Compound & Space group & System & Theory & Atomic volume [Å³/atom] \\
\hline
orthorhombic SrMgZn$_2$F$_8$ & Cmmm, no. 65 & biaxially strained by +1.6% in the (001) plane & PET-MAD-S 1.6 (machine-learned potential) & 13.3 \\
Pd2InTi & P4/mmm & - & MACE-MPA-0 (machine-learned potential) & 17.2 \\
cubic ordered Zn$_{0.75}$Cd$_{0.25}$S & Pm$\bar{3}$m, no. 221 & - & r2SCAN meta-GGA & 17.4 \\
trigonal MgZn$_2$S$_3$ & P31m, no. 157 & - & DFT (PBEsol) & 20.3 \\